DFT results

- β-ZrF4(100) with one added ZrF4 unit, reaction Zr* + F* + Hhfac(g) → Zr(hfac)* + HF(g) at the added Zr atom (originally bonded to 6 F), 1.54 nm² cell: rev-vdW-DF2//r2SCAN+rVV10 (remark: not checked against measurements) reaction energy ΔE for taking up the ligand -0.37 eV
- α-cristobalite SiO2(101) with 4.9 single silanols per nm², Hf atom (in C6H20HfLaN3O2; bonded to O and 3 N) of the adsorbed product of the step La-O-H* + Hf(NMe2)4 → La-O-Hf(NMe2)3* + HNMe2 (earlier: LaCp3 binds at O-H and loses Cp as CpH, then H2O replaces the grafted group's Cp with OH, releasing CpH (twice)), coverage 0.61 per nm²: r2SCAN+rVV10 (remark: the product may have lower forms) d(Hf–O) 1.88 Å, smallest bonded Hf–N distance 2.03 Å, maximum Hf–N bond length 2.14 Å, vertical distance above the highest heavy atom of the adsorbate-free surface 2.1 Å
- SiO2 on Si0.75Ge0.25(110) biaxially strained to the Si lattice constant, Si atom (bonded to 4 O at 1.61 to 1.63 Å; 4.9 Å from the defect's centre; 5.0 Å into the amorphous SiO2 from the interface) at a Si dangling bond (backed by three O) (charge 0; spin moment 1 μB; 4.3 Å into the amorphous SiO2 from the interface) in a stack: PBEsol ΔSCF on HSE06 geometries (remark: atoms' shifts narrowly missed their lab check; one small model of the interface; the mean of any spin-split line; the frozen core made Si's shifts 12% too large in test molecules; includes this model's interface dipole) ΔEB(Si 2p) with respect to the mean EB inside the Si0.75Ge0.25 without the defect 3.68 eV
- reaction 3/13 Al3Ti(s) + Ti(CH3)Cl3(g) → 9/13 AlCl3(s) + TiC(s) + 3/13 TiCl4(g) + 3/2 H2(g): RPBE//rev-vdW-DF2 (remark: this method missed its lab check, putting depositions too far uphill) E_elec(products) − E_elec(reactants) -0.28 eV, ΔG_rxn (200 °C, each gas at 1 bar) -0.47 eV, ΔG_rxn (300 °C, each gas at 1 bar) -0.46 eV, ΔG_rxn (400 °C, each gas at 1 bar) -0.46 eV
- c-Si, substitutional tantalum impurity (TaSi), charge 0, spin 1/2, about D2d symmetry, nucleus: Si with 4 Si at 2.35 to 2.36 Å, 3.9 Å from the atom with the most spin, mean of 8 alike: PBEsol on HSE06 geometries (remark: the isotropic part lacks core polarization) Si-29 contact hyperfine constant -40.0 MHz, ²⁹Si anisotropic HFCC A_aniso (A∥ = A_iso + 2A_aniso) -1.05 MHz
- Mo2N [I4_1/amd, No. 141], vacancy-mediated aluminum diffusion, substitutional on the Mo site, paired with a Mo vacancy, chemical potentials limited by the elemental phases or spontaneous vacancy formation, competing compounds neglected: PBEsol on r2SCAN geometries (remark: the same calculation in r2SCAN missed its lab check; the host's order may not be its lowest; the perfect host can distort, which makes this less sure; may not be converged with the cell's size; diffusion in real samples may be far faster) Mo-rich activation energy for diffusion via equilibrium vacancies 3.20 eV, N-rich activation energy for diffusion via equilibrium vacancies 2.90 eV
- adsorbate-free Cu(111) surface, ordered monolayer of the phosphonic acid C4H11O3P (R-PO(OH)2 → RPO3* + H2, R = butyl), packing density 4.55 molecules/nm², 1 per supercell: r2SCAN+rVV10 on rev-vdW-DF2 geometries (remark: this kind of calculation missed its lab check; such changes were mostly too negative) ΔΦ -1.17 eV
- bare Ru(0001), reaction HfCl4 → HfCl3* + Cl* at a full inhibitor layer of pivalic acid (bound by tBuCOOH → C5H9O2* + ½ H2; 3.8 per nm²), less one molecule per cell,, 1.57 nm² cell: r2SCAN+rVV10 (remark: not checked against measurements; the inhibitors move aside, over an unknown barrier; the top may be a constrained point on the way into the layer) ΔETS (vs. separated reactants) -0.06 eV, shift of the transition-state energy by the inhibitor, inhibited less uninhibited surface, each at its best site 2.76 eV
- neutral Cr atom interacting with a neutral Sr atom in vacuum, lowest-lying state found, measured from the free-atom dissociation limit: scalar-relativistic LDA (remark: not checked against measurements) E_int at R = 0.6 Å 863.6 eV, E_int at R = 0.7 Å 513.1 eV, E_int at R = 0.8 Å 305.3 eV, E_int at R = 0.9 Å 183.8 eV, E_int at R = 1 Å 115.7 eV, E_int at R = 1.1 Å 72.98 eV
- amorphous HfO2 with 6.7 OH per nm², reaction O-H* + HfCp(NMe2)3 → O-Hf(C5H5)(NMe2)2* + HNMe2 (HfCp(NMe2)3 = (cyclopentadienyl)tris(dimethylamido)hafnium) at a full inhibitor layer of aniline (bound by aniline + OH* → C6H6N* + H2O; 4.2 per nm²), 1.19 nm² cell: HSE06-D3(BJ)//r2SCAN+rVV10 (remark: not checked against measurements; a surface atom is drawn up, over an unknown barrier; one patch of a glass that a learned potential made) E(separated products) − E(separated reactants) 0.96 eV
- amorphous Ta2O5 network, one H2 molecule, saddle-point configuration at one amorphous cell's Ta5O5 ring bottleneck, nearest atom 1.83 Å from the center in the gas-free matrix, minimum penetrant–matrix distance H–O 2.14 Å: r2SCAN+rVV10 (remark: a learned potential made the glass) maximum guest harmonic frequency in the frozen-host approximation 4310 1/cm, 2nd highest harmonic vibrational wavenumber of the guest in the rigid glass 650 1/cm, 3rd highest harmonic normal-mode frequency of the gas species with the glass network fixed 580 1/cm, 4th highest harmonic frequency from the guest-only partial Hessian 540 1/cm, 5th highest harmonic frequency from the guest-only partial Hessian 530 1/cm
- freestanding anatase (I41/amd) TiO2 (100) slab with 8 cation layers, 2×1 in-plane cell, uptake of 2 H2O per face per 72 Å²: one-shot HSE06 on r2SCAN+rVV10 orbitals and geometries (remark: not checked against measurements; sensitive to the arrangement of H) ΔIP vs. bare film (bulk VBM reference, mean of both surfaces) -0.35 eV
- the reaction WO2F2* → WO2F* + F* on W(110): RPBE//rev-vdW-DF2 (remark: this method puts whole depositions too far uphill) reaction energy with each species adsorbed separately -0.16 eV
- dissociation of CNH2* into CNH* and H* on N-terminated ε-TaN(10-11): harmonic transition-state theory on r2SCAN+rVV10//rev-vdW-DF2 (remark: the same calculation in rev-vdW-DF2 missed its lab check on barriers) log10 of the forward rate constant in s⁻¹ at 200 °C 2.5, log10 of the forward rate constant in s⁻¹ at 300 °C 4.3, log10 of the forward rate constant in s⁻¹ at 400 °C 5.6, log₁₀(k_−1/s⁻¹), reverse step, per site with θ = 1 for each reacting adsorbate, T = 300 °C -4.5
- gaseous MoO2Cl2(py), name: dichlorodioxo(pyridine)molybdenum: ωB97M-V//ωB97X-D3(BJ) (remark: not checked against measurements) IP_vert 10.41 eV, adiabatic ionization energy (rearranged cation) 9.16 eV, EA_vert 1.75 eV, adiabatic electron affinity (EA_a) 2.32 eV, anion vertical electron detachment energy (VEDE) 2.71 eV
- a shorted capacitor of wurtzite Al0.67Sc0.33N (0001) between Al(111) electrodes, 8 cation planes thick, ordered alloy with zigzag chains of the rarer cation, fcc Al strained to fit the film, abrupt single-domain model, with 1/3 F added for each outermost cation at its top interface, polarized away from the top interface, at the interface that the polarization points away from: r2SCAN+rVV10 (remark: not checked against measurements; an electrode reconstructed) signed distance from the film's outermost cation plane to its outermost nitrogen atom (outward positive) 0.67 Å
- amorphous InGaZnO4 with 6.9 OH per 100 Å² of surface, reaction O-H* + Hf(NMe2)4 → O-Hf(NMe2)3* + HNMe2 (Hf(NMe2)4 = tetrakis(dimethylamido)hafnium) at a full inhibitor layer of butanethiol (bound by BuSH + OH* → C4H9S* + H2O; 5.2 per nm²), surface cell area 1.16 nm², p = 10 Pa: transition-state theory on rev-vdW-DF2//r2SCAN+rVV10 (remark: not checked against measurements; from a constrained structure, not a true saddle; one patch of a glass that a learned potential made; the slab has a lower form; with estimated vibrations) log10 of the forward rate constant from the adsorbed state (s⁻¹) at 250 °C -42.6
- interstitial C at the coincidence interface of Al3Sc(111) with Ti(0001), most stable interstitial site, one solute atom per 0.87 nm², matched at 1:4 surface cells, rotated by 0°, Ti strained by -1.6% and -1.6%: r2SCAN (remark: not checked against measurements; an idealized interface, with no sites tried inside the Ti) segregation energy from the Al3Sc lattice interior, interstitial reference site (negative = stable segregation) -1.43 eV
- a-In-Ga-O (In:Ga = 1:5) containing an H_i defect, q = +1, hydroxyl site: O coordinated by Ga (1.87 Å), Ga (1.99 Å), next O 2.34 Å away from H: r2SCAN (remark: a learned potential made the glass; this method's wavenumbers just missed their lab check) ν_O-H (harmonic) 3696 1/cm, d(O–H) 0.969 Å, net charge on H by Bader partitioning 0.62 e
- Rh [Fm-3m, No. 225], pair of carbon interstitials, separated by 4.07 Å, 1 host atom adjacent to both, 6 Rh around each C, 108-site supercell: r2SCAN (remark: not checked against measurements) E_bind (> 0 attractive, < 0 repulsive) -0.310 eV
- perovskite (SrHfO3)_8 cell with 1 O missing and Sr occupying 1 of the Hf positions, stress-free P1 cell, most stable ordering found, pseudocubic frame with a ≤ b ≤ c: PBEsol on r2SCAN+rVV10 geometries (remark: not checked against measurements) site-averaged aa component of the O Born effective charge tensor -2.60 e, mean Born charge of oxygen in the b direction -2.64 e, average Born effective charge of O along the c axis -2.64 e
- amorphous In-Ga-Zn oxide (In:Ga:Zn = 4:2:3), O atom (bonded to 1 In, 1 Ga and 2 Zn; 2.77 Å from the defect) at an O vacancy holding one H (charge +1; as H on metal; the missing O was bonded to 1 In, 1 Ga and 2 Zn; nearest metals Zn at 1.9 Å, Zn at 2.0 Å, Ga at 2.9 Å, Ga at 3.0 Å and In at 3.7 Å): r2SCAN (remark: not checked against measurements; a learned potential made the glass; includes a lasting rearrangement of the glass; without the cell's charged background, about 0.2 eV higher per unit of positive charge; with the core hole its sign may differ) O 1s BE shift (initial state only) vs. mean O BE of the defect-free film -0.14 eV, defect-induced initial-state shift in the O 1s binding energy of the same atom -0.03 eV
- HfZrO4 [Pc, No. 7], iron incorporated on the hafnium sublattice (FeHf), polar orthorhombic phase, Hf and Zr in alternate (001) planes, charge 0, spin 3, about C1 symmetry, nucleus: O with 1 Fe at 2.07 Å, 1 Hf at 2.11 Å and 2 Zr at 2.13 to 2.25 Å, 2.07 Å from the atom with the most spin: r2SCAN on HSE06 geometries (remark: a lower, rearranged state exists) ¹⁷O quadrupole coupling constant -0.94 MHz, spin density integrated over the atom's Voronoi cell 0.111 electrons
- adsorbed CH2CHC on Mo(110): rev-vdW-DF2 shortest adsorbate-to-substrate C–Mo bond distance 2.08 Å, shortest adsorbate-to-substrate H–Mo bond distance 2.05 Å, length of the longest C-C bond within the adsorbed species 1.46 Å, longest carbon-hydrogen bond length in the adsorbate 1.15 Å